According to r²SCAN-D4/SMD//B3LYP-D4, the aqueous reaction H3PO4 + Zr(OH)3(OSiF3) → SiF3(OP(O)(OH)2) + Zr(OH)4 (undissociated molecules at 1 mol/L in pure water, no explicit solvent) (remark: checked against only a few measurements) has a Gibbs free energy of reaction at 25 °C of 48.2 kJ mol⁻¹.
At the r²SCAN-D4/SMD//B3LYP-D4 level, the reaction HCl + Al(OH)₂(AsH₂)(H₂O) → AsH₃ + AlCl(OH)₂(H₂O) in aqueous solution (1 M undissociated species in pure water, implicit solvent only) (remark: checked against only a few measurements) shows a Gibbs free energy of reaction at 25 °C of -123.0 kJ mol⁻¹.
At the ωB97M-V/C-PCM//B3LYP-D4 level, the reaction in water with H₂O and Si(OH)₃(OSc(OH)₂(H₂O)) as reactants and Si(OH)₄ and Sc(OH)₃(H₂O) as products (1 M undissociated species in pure water, implicit solvent only) (remark: checked against only a few measurements) shows a Gibbs free energy of reaction at 25 °C of 23.1 kJ mol⁻¹.
At the r²SCAN-D4/SMD//B3LYP-D4 level, the reaction HOCl + SiH(SiH₃)(OSiH₃)₂ → HCl + SiH(OSiH₃)₃ in aqueous solution (1 M undissociated species in pure water, implicit solvent only) (remark: checked against only a few measurements) shows a Gibbs free energy of reaction at 25 °C of -459.1 kJ mol⁻¹.
At the r²SCAN-D4/SMD//B3LYP-D4 level, the aqueous reaction H2O2 + In(OH)2(NHInCl2(H2O))(H2O) → InCl2(OOH)(H2O) + In(OH)2(NH2)(H2O) (undissociated molecules at 1 mol/L in pure water, no explicit solvent) (remark: checked against only a few measurements) shows a Gibbs free energy of reaction at 25 °C of 15.4 kJ mol⁻¹.
At the r²SCAN-D4/SMD//B3LYP-D4 level, the reaction H₂O₂ + Ti(OH)(OSiH₃)₃ → Ti(OH)(OOH)(OSiH₃)₂ + SiH₃(OH) in aqueous solution (1 M undissociated species in pure water, implicit solvent only) (remark: checked against only a few measurements) shows a Gibbs free energy of reaction at 25 °C of 4.9 kJ mol⁻¹.
At the ωB97M-V/C-PCM//B3LYP-D4 level, the reaction of H₃PO₄ with SiF₂(OH)(CH₂SiH₃) in aqueous solution to form SiH₃(CH₃) and SiF₂(OH)(OP(O)(OH)₂) (1 M undissociated species in pure water, implicit solvent only) (remark: checked against only a few measurements) shows a Gibbs free energy of reaction at 25 °C of -72.9 kJ mol⁻¹.
According to r²SCAN-D4/SMD//B3LYP-D4, the reaction CH₃C(O)OOH + SiF(OH)₂(GeH₃) → CH₃COOH + SiF(OH)₂(OGeH₃) in aqueous solution (1 M undissociated species in pure water, implicit solvent only) (remark: checked against only a few measurements) has a Gibbs free energy of reaction at 25 °C of -456.6 kJ mol⁻¹.